We ran r²SCAN+rVV10//rev-vdW-DF2 on the reaction Cu(CF3C(O)CC(CF3)O)(cod)* → Cu(cod)* + CF3C(O)CC(CF3)O* on Al-terminated θ-CuAl2(001) (cod: 1,5-cyclooctadiene) (remark: this method puts whole depositions too far uphill) and found that its Δ_rE for separately adsorbed species is -0.58 eV.
When the reaction Ru(dmbd)(CO)3 → Ru(dmbd)(CO)3* (between the inhibitors; Ru(dmbd)(CO)3 = tricarbonyl(2,3-dimethylbutadiene)ruthenium) at a full inhibitor layer of ethanol (bound by EtOH → C2H5O* + ½ H2; 5.7 per nm²), less one molecule per cell, on bare Ru(0001) (1.57 nm² cell) is calculated with optB88-vdW//r²SCAN+rVV10 (remark: not checked against measurements; other bonds change too; the inhibitors move aside, over an unknown barrier), the reaction energy from the separated reactants to the adsorbed products is -1.59 eV.